Within HSE06 on r2SCAN geometries, a Zn atom (bonded to 4 O; to 5 O without the defect; 3.23 Å from the defect) at an O vacancy holding one H (charge +1; as H on metal; the missing O was bonded to 1 In and 2 Ga; nearest metals Ga at 2.1 Å, Ga at 2.4 Å, In at 2.7 Å, Zn at 3.2 Å and Zn at 3.2 Å) in amorphous 2:1:2 indium-gallium-zinc oxide (remark: such values missed their lab check; a learned potential made the glass) is found to have a quadrupole coupling C_Q of ⁶⁷Zn of -18.7 MHz.

A Si atom (in SiH2; bonded to 2 H, and to 2 Ru of the surface) of reacted SiH4 (split into SiH2 (on Ru) and 2 × H (on Ru)) on RuAl(110) (clean surface) (coverage 1.00 × 10¹⁴ cm⁻²) was studied in r2SCAN ΔSCF on r2SCAN+rVV10 geometries (remark: its lab check passed, but had no case like this; other products may be lower), where its core-level Si 2p3/2 binding energy (from the Fermi level, calibrated to one measured line) equals 98.72 eV.

Within r2SCAN+rVV10, the reaction HfBr2* + F* + HBr(g) → HfBr3* + HF(g) at a top Hf atom (originally bonded to 6 F) on amorphous HfF4 (1.39 nm² cell) (remark: not checked against measurements; a state may be metastable; one site of one small amorphous model) is found to have a reaction energy of the ligand's uptake of 0.46 eV.

Within r2SCAN+rVV10, the etch step (*N)2(*NH)SiBr + HF(g) + H2O(g) → (*N)2(*NH)SiF + HBr(g) + H2O(g) (HF replacing Br, with H2O as the proton's relay) on β-Si3N4(0001) with surface group densities of 6.0 nm⁻² for NH2 and 6.0 nm⁻² for NH (cell area 1.50 nm²) (remark: this method missed its lab check on barriers; a higher saddle may lie on the way; the saddle covers only part of the step) is found to have an activation barrier (from the adsorbed state) of 1.48 eV, a transition-state energy (relative to the separated reactants) of 0.27 eV and a reverse barrier (from the adsorbed products) of 1.69 eV.